Simulation summary

HfIr3Al2 [P4/mmm, tetragonal]; r²SCAN; σ_abs/V for a small spherical nanoparticle in water at λ = 400–700 nm 13 μm²/μm³; σ_abs/V for a small spherical nanoparticle in water at λ = 700–1350 nm 9.9 μm²/μm³
Zn8Al [I4/mmm, tetragonal]; r²SCAN; σ_abs/V for a small spherical nanoparticle in water at λ = 400–700 nm 4.6 μm²/μm³; σ_abs/V for a small spherical nanoparticle in water at λ = 700–1350 nm 2.2 μm²/μm³
YMgRh [Pnma]; r²SCAN; σ_abs/V for a small spherical nanoparticle in water at λ = 400–700 nm 16 μm²/μm³; σ_abs/V for a small spherical nanoparticle in water at λ = 700–1350 nm 5.2 μm²/μm³
ZrNiRuZn [Pmmm, orthorhombic]; r²SCAN; σ_abs/V for a small spherical nanoparticle in water at λ = 400–700 nm 11 μm²/μm³; σ_abs/V for a small spherical nanoparticle in water at λ = 700–1350 nm 3.2 μm²/μm³
SrCaGa2Sn2 [P63/mmc]; r²SCAN; σ_abs/V for a small spherical nanoparticle in water at λ = 400–700 nm 14 μm²/μm³; σ_abs/V for a small spherical nanoparticle in water at λ = 700–1350 nm 3.4 μm²/μm³
SrRu2Si2 [I4/mmm, tetragonal]; r²SCAN; σ_abs/V for a small spherical nanoparticle in water at λ = 400–700 nm 18 μm²/μm³; σ_abs/V for a small spherical nanoparticle in water at λ = 700–1350 nm 7.6 μm²/μm³
Ca2Y2Au3 [R-3m]; r²SCAN; σ_abs/V for a small spherical nanoparticle in water at λ = 400–700 nm 44 μm²/μm³; σ_abs/V for a small spherical nanoparticle in water at λ = 700–1350 nm 4.9 μm²/μm³
MgPd2Bi [Fm-3m]; r²SCAN; σ_abs/V for a small spherical nanoparticle in water at λ = 400–700 nm 15 μm²/μm³; σ_abs/V for a small spherical nanoparticle in water at λ = 700–1350 nm 6.9 μm²/μm³